DFT results

amorphous indium-zinc oxide (1:3 In:Zn), Zn atom (bonded to 4 O and 1 H; to 4 O without the defect; 1.88 Å from the defect) at an O vacancy holding one H (charge -1; as H on metal; the missing O was bonded to 1 In and 3 Zn; nearest metals Zn at 1.5 Å, Zn at 1.7 Å, Zn at 1.8 Å, Zn at 2.6 Å and Zn at 2.9 Å) | HSE06 on r2SCAN geometries (remark: such values missed their lab check; a learned potential made the glass; metals trap two of the electrons, and in HSE06 such forms are almost never as stable as charge +1) | C_Q (e²qQ/h) of ⁶⁷Zn: -18.4 MHz